Simulation summary

[r2SCAN+rVV10] one In atom on unsupported monolayer h-BN with a four-atom pore (one N and its three neighbours missing), where it lands (remark: this method missed its lab check): perpendicular distance from the mid-plane of the sheet = 0.01 Å
[r2SCAN+rVV10] single platinum atom on free-standing graphene with a V2(555-777) defect, at the transition state for passing through: perpendicular distance from the mid-plane of the sheet = 0.30 Å, Q_B(Pt) = 0.57 e, Pt magnetic moment (Hirshfeld) = 0.00 μB, net spin magnetization = 0 μB, minimum Pt–C separation = 1.95 Å, structural deformation energy of the sheet = 9.61 eV
[r2SCAN+rVV10] one Na atom on free-standing monolayer h-BN with a four-atom hole (one N and its three neighbours) whose 6 rim atoms are replaced by O, where it lands (remark: this method missed its lab check): perpendicular distance from the mid-plane of the sheet = 0.01 Å
[r2SCAN+rVV10] Cr single atom on pristine 2D hexagonal bilayer SiO2, free-standing, at the transition state for passing through: perpendicular distance from the mid-plane of the sheet = 2.36 Å, Q_B(Cr) = 0.38 e, Cr magnetic moment (Hirshfeld) = 5.07 μB, net spin magnetization = 6 μB, minimum Cr–O separation = 2.68 Å, minimum Cr–Si separation = 3.14 Å
[r2SCAN+rVV10] lone bismuth atom on a free-standing one-layer 1H-MoSe2 membrane with a small pore of two neighbouring missing Se columns, where it lands (remark: this method missed its lab check): perpendicular distance from the mid-plane of the sheet = 2.02 Å
[r2SCAN+rVV10] one Zn atom on free-standing pristine monolayer GaSe, at the transition state for passing through: perpendicular distance from the mid-plane of the sheet = 3.55 Å, Q_B(Zn) = 0.29 e, Zn magnetic moment (Hirshfeld) = 0.24 μB, net spin magnetization = 0 μB, minimum Zn–Se separation = 2.45 Å, minimum Zn–Ga separation = 2.49 Å
[r2SCAN+rVV10] single lithium atom on free-standing graphene with a V2(555-777) defect, at the transition state for passing through: perpendicular distance from the mid-plane of the sheet = 0.00 Å, Q_B(Li) = 0.84 e, Li magnetic moment (Hirshfeld) = 0.00 μB, net spin magnetization = 0 μB, minimum Li–C separation = 1.68 Å, structural deformation energy of the sheet = 0.70 eV
[r2SCAN+rVV10] single Re adatom on a free-standing pristine 1T-ZrS2 monolayer, where it lands (remark: this method missed its lab check): perpendicular distance from the mid-plane of the sheet = 2.06 Å
[r2SCAN+rVV10] one Zr atom on free-standing monolayer 1H-MoS2 with two neighbouring empty S columns, at the transition state for passing through: perpendicular distance from the mid-plane of the sheet = 0.49 Å, Q_B(Zr) = 1.41 e, Zr magnetic moment (Hirshfeld) = 0.15 μB, net spin magnetization = 2 μB, minimum Zr–Mo separation = 2.26 Å, minimum Zr–S separation = 2.56 Å
[r2SCAN+rVV10] one Pb atom on suspended single-layer 1H-MoS2 containing one Mo vacancy, at the transition state for passing through: perpendicular distance from the mid-plane of the sheet = 1.63 Å, Q_B(Pb) = 1.09 e, Pb magnetic moment (Hirshfeld) = 0.04 μB, net spin magnetization = 2 μB, minimum Pb–S separation = 2.49 Å, structural deformation energy of the sheet = 1.87 eV
[r2SCAN+rVV10] single K adatom on a free-standing pristine 1T-ZrS2 monolayer, at the transition state for passing through: perpendicular distance from the mid-plane of the sheet = 0.43 Å, Q_B(K) = 0.74 e, K magnetic moment (Hirshfeld) = 0.00 μB, net spin magnetization = 1 μB, minimum K–Zr separation = 2.73 Å, minimum K–S separation = 2.75 Å
[r2SCAN+rVV10] single Cu atom on free-standing ML 1T-PtSe2 with a top-bottom Se vacancy pair at the shortest possible separation, where it lands (remark: this method missed its lab check): perpendicular distance from the mid-plane of the sheet = 1.26 Å
[r2SCAN+rVV10] individual Fe atom on substrate-free graphene with an isolated C monovacancy, where it lands (remark: this method missed its lab check): perpendicular distance from the mid-plane of the sheet = 1.11 Å
[r2SCAN+rVV10] one Ag atom on free-standing graphene with a four-atom hole (one C and its three neighbours), at the transition state for passing through: perpendicular distance from the mid-plane of the sheet = 1.34 Å, Q_B(Ag) = 0.63 e, Ag magnetic moment (Hirshfeld) = 0.00 μB, net spin magnetization = 0 μB, minimum Ag–C separation = 2.23 Å, structural deformation energy of the sheet = 0.42 eV
[r2SCAN+rVV10] single Cd adatom on a free-standing pristine 1H-WS2 monolayer, at the transition state for passing through: perpendicular distance from the mid-plane of the sheet = 0.00 Å, Q_B(Cd) = 0.47 e, Cd magnetic moment (Hirshfeld) = 0.00 μB, net spin magnetization = 0 μB, minimum Cd–S separation = 2.40 Å, minimum Cd–W separation = 2.46 Å
[r2SCAN+rVV10] single Pd atom on free-standing ML 1T-TiS2 with a top-bottom S vacancy pair at the shortest possible separation, at its deepest site: perpendicular distance from the mid-plane of the sheet = 1.73 Å, Q_B(Pd) = 0.00 e, minimum Pd–S separation = 2.37 Å, minimum Pd–Ti separation = 2.56 Å
[r2SCAN+rVV10] one V atom on an ideal, vacancy-free GaSe ML membrane (freestanding), where it lands (remark: this method missed its lab check): perpendicular distance from the mid-plane of the sheet = 3.98 Å
[r2SCAN+rVV10] one Mg atom on free-standing monolayer h-BN with a divacancy, where it lands (remark: this method missed its lab check): perpendicular distance from the mid-plane of the sheet = 0.86 Å
[r2SCAN+rVV10] single Ta adatom on a free-standing pristine 1H-MoTe2 monolayer, at its deepest site: perpendicular distance from the mid-plane of the sheet = 0.00 Å, Q_B(Ta) = 1.17 e, Ta magnetic moment (Hirshfeld) = 0.13 μB, net spin magnetization = 1 μB, minimum Ta–Mo separation = 2.65 Å, minimum Ta–Te separation = 2.72 Å
[r2SCAN+rVV10] single Sb adatom on a free-standing pristine 1H-WSe2 monolayer, at the transition state for passing through: perpendicular distance from the mid-plane of the sheet = 1.23 Å, Q_B(Sb) = 0.48 e, Sb magnetic moment (Hirshfeld) = 0.16 μB, net spin magnetization = 1 μB, minimum Sb–Se separation = 2.47 Å, minimum Sb–W separation = 2.59 Å
[rev-vdW-DF2] one Hf atom on suspended single-layer 1H-TaS2 containing one Ta vacancy, where it lands (remark: the same calculation in r2SCAN+rVV10 missed its lab check): perpendicular distance from the mid-plane of the sheet = 2.46 Å
[r2SCAN+rVV10] lone iron atom on a free-standing one-layer 1H-WS2 membrane with a small pore of two neighbouring missing S columns, where it lands (remark: this method missed its lab check): perpendicular distance from the mid-plane of the sheet = 1.73 Å
[r2SCAN+rVV10] single Ag adatom on a free-standing pristine 1H-WSe2 monolayer, at the transition state for passing through: perpendicular distance from the mid-plane of the sheet = 0.00 Å, Q_B(Ag) = 0.06 e, Ag magnetic moment (Hirshfeld) = 0.03 μB, net spin magnetization = 1 μB, minimum Ag–Se separation = 2.50 Å, minimum Ag–W separation = 2.52 Å
[r2SCAN+rVV10] one Pd atom on suspended single-layer 1H-MoTe2 containing one Mo vacancy, where it lands (remark: this method missed its lab check): perpendicular distance from the mid-plane of the sheet = 2.48 Å
[r2SCAN+rVV10] one Ti atom on free-standing monolayer 1H-WS2 with two S vacancies, one in each face and as close as they can be, at the transition state for passing through: perpendicular distance from the mid-plane of the sheet = 0.00 Å, Q_B(Ti) = 1.14 e, Ti magnetic moment (Hirshfeld) = 0.00 μB, net spin magnetization = 0 μB, minimum Ti–W separation = 2.33 Å, minimum Ti–S separation = 2.62 Å
[r2SCAN+rVV10] one Pb atom on free-standing monolayer h-BN with a four-atom hole (one N and its three neighbours), at the transition state for passing through: perpendicular distance from the mid-plane of the sheet = 0.46 Å, Q_B(Pb) = 1.29 e, Pb magnetic moment (Hirshfeld) = 0.00 μB, net spin magnetization = 0 μB, minimum Pb–N separation = 2.17 Å, structural deformation energy of the sheet = 0.76 eV
[r2SCAN+rVV10] one Ag atom on free-standing pristine monolayer 1H-WS2, at the transition state for passing through: perpendicular distance from the mid-plane of the sheet = 0.00 Å, Q_B(Ag) = 0.13 e, Ag magnetic moment (Hirshfeld) = 0.06 μB, net spin magnetization = 1 μB, minimum Ag–S separation = 2.36 Å, minimum Ag–W separation = 2.42 Å
[r2SCAN+rVV10] one K atom on an ideal, vacancy-free GaS ML membrane (freestanding), where it lands (remark: this method missed its lab check): perpendicular distance from the mid-plane of the sheet = 4.64 Å
[r2SCAN+rVV10] single K atom on free-standing ML 1T-SnS2 with a top-bottom S vacancy pair at the shortest possible separation, where it lands (remark: this method missed its lab check): perpendicular distance from the mid-plane of the sheet = 3.29 Å
[r2SCAN+rVV10] Sn single atom on pristine 2D hexagonal bilayer SiO2, free-standing, where it lands (remark: this method missed its lab check): perpendicular distance from the mid-plane of the sheet = 4.90 Å
[r2SCAN+rVV10] one Zn atom on suspended single-layer 1H-MoS2 containing one Mo vacancy, where it lands (remark: this method missed its lab check): perpendicular distance from the mid-plane of the sheet = 0.01 Å
[r2SCAN+rVV10] one W atom on free-standing graphene with a single C vacancy, at 4% biaxial tension, at the transition state for passing through: perpendicular distance from the mid-plane of the sheet = 0.00 Å, Q_B(W) = 1.42 e, W magnetic moment (Hirshfeld) = 1.69 μB, net spin magnetization = 2 μB, minimum W–C separation = 1.85 Å, structural deformation energy of the sheet = 1.21 eV